a mean-field microkinetic model on rev-vdW-DF2 (worse than guessing on published processes) gives Ni(dmap)2/SiH2Cl2 thermal ALD of NiSi on Ni/Si-terminated NiSi(010) (b < a < c setting) (doses: 10 Pa for 2 s then 100 Pa for 10 s, with 5 s purges, dmap: 1-dimethylamino-2-propoxide) (remark: this model missed its lab check; growth from the precursor alone may be false; the precursor already loosens a ligand as it lands; the model has no sink for the precursor's carbon, so any that stays limits growth; saturation is unsure, as dense layers rebuild the surface; by-products leave only because the model's crowding weakens their binding; self-limited growth, with solid SiO2 favoured; the amount may depend on the film's assumed reach) a net growth per cycle (GPC) of Ni at 100 °C of 18 atoms/nm² and a net growth per cycle (GPC) of Si at 100 °C of 18 atoms/nm².